{"formula": "MgZnGeSiP4", "sg": "I-4", "xc": "PBEsol", "mean electronic relative permittivity": 10.43, "long-wavelength refractive index (mean over directions)": 3.229}
{"formula": "rhombohedral Ba₄N₂HBr", "sg": "R3̄m", "case": "(0001) biaxial strain, ε = +0.75%", "xc": "PBEsol", "remark": "doubtful", "mean electronic relative permittivity": 6.248, "long-wavelength refractive index (mean over directions)": 2.500}
{"formula": "trigonal Ti₃Si₅C₈", "sg": "P3m1", "xc": "PBEsol", "remark": "doubtful", "mean electronic relative permittivity": 12.44, "mean lattice thermal conductivity at 300 K [W/(m K)]": 86.29, "lattice thermal conductivity across the c axis at 300 K [W/(m K)]": 115.2, "lattice thermal conductivity along the c axis at 300 K [W/(m K)]": 28.49, "mean lattice thermal conductivity at 300 K with a single isotope of each element [W/(m K)]": 95.47, "long-wavelength refractive index (mean over directions)": 3.527}
{"formula": "tetragonal TiAg₂BeSe₄", "sg": "I4̄2m", "xc": "r2SCAN", "remark": "doubtful", "mean electronic relative permittivity": 8.385, "long-wavelength refractive index (mean over directions)": 2.896}
{"formula": "monoclinic ordered Cs₀.₅RbK₀.₅AuBi", "sg": "Pm", "xc": "r2SCAN+D3(BJ)-ATM", "remark": "doubtful", "mean electronic relative permittivity": 7.412, "long-wavelength refractive index (mean over directions)": 2.723}
{"formula": "orthorhombic ordered In₀.₂Ga₀.₄Al₀.₄N", "sg": "Imm2", "xc": "PBEsol", "mean electronic relative permittivity": 5.769, "long-wavelength refractive index (mean over directions)": 2.402}
{"formula": "MgHe2TiF6", "sg": "Fm-3m", "xc": "HLE16", "mean electronic relative permittivity": 2.074, "long-wavelength refractive index (mean over directions)": 1.440, "birefringence (extraordinary less ordinary index)": 0.000}
{"formula": "orthorhombic AgLaSrSeTe₂", "sg": "Cmcm", "xc": "PBEsol", "remark": "doubtful", "mean electronic relative permittivity": 9.086, "long-wavelength refractive index (mean over directions)": 3.014}
{"formula": "monoclinic InYF₄", "sg": "C2/c", "xc": "PBEsol", "mean electronic relative permittivity": 2.938, "long-wavelength refractive index (mean over directions)": 1.714}
{"formula": "orthorhombic TlBaSb", "sg": "Cmc2₁", "xc": "r2SCAN", "mean electronic relative permittivity": 12.26, "long-wavelength refractive index (mean over directions)": 3.502}
{"formula": "triclinic ordered Ba₂SiSe₀.₅S₃.₅", "sg": "P1", "xc": "r2SCAN", "mean electronic relative permittivity": 4.503, "long-wavelength refractive index (mean over directions)": 2.122}
{"formula": "monoclinic PbThCs₂SeS₃", "sg": "Pm", "xc": "SG4", "mean electronic relative permittivity": 5.738, "long-wavelength refractive index (mean over directions)": 2.395}
{"formula": "rhombohedral ZrBi₂CaO₆", "sg": "R3", "case": "pressurized to 4.5 GPa", "xc": "LDA", "mean electronic relative permittivity": 5.774, "long-wavelength refractive index (mean over directions)": 2.403, "birefringence (extraordinary less ordinary index)": -0.090}
{"formula": "CdLa2SiO6", "sg": "R-3", "case": "on the lattice of MgLa2SiO6", "xc": "EV93", "mean electronic relative permittivity": 4.760, "long-wavelength refractive index (mean over directions)": 2.182, "birefringence (extraordinary less ordinary index)": -0.059}
{"formula": "monoclinic MgBaTe₂", "sg": "Cm", "xc": "r2SCAN+D4", "mean electronic relative permittivity": 6.654, "long-wavelength refractive index (mean over directions)": 2.579}
{"formula": "tetragonal BeMgGe₂As₄", "sg": "I4̄", "case": "in the MgBeGe₂P₄ lattice", "xc": "PBEsol", "remark": "doubtful", "mean electronic relative permittivity": 12.32, "long-wavelength refractive index (mean over directions)": 3.510}